Simulation summary

r2SCAN predicts that Ti on Ge's site in GeSi3 (space group P-4m2) (an ordered alloy) has a Δr(Ti) from the lattice site, q = 0 of 0.09 Å.